DFT results

Task: estimate the r²SCAN+rVV10 result for the reaction Ca-O + H2 → Ca-H + H-O of one molecule with one Ca-O bond in non-crystalline CaMgSi2O6 (typical Ca–O bond of 2.33 Å, with 8 O around the attacked Ca and 1 Si, 1 Mg and 2 Ca on the leaving O, at angles of 84°, 91° and 140° to the bond) (remark: this method missed its lab check on reaction energies; a learned potential made the glass; other bonds change too; the search is unsure in glasses with a metal).
Answer: Gibbs free energy of reaction at 25 °C with each gas at 1 bar 2.47 eV, Gibbs free energy of reaction at 400 °C with each gas at 1 bar 2.97 eV and Gibbs free energy of reaction at 900 °C with each gas at 1 bar 3.66 eV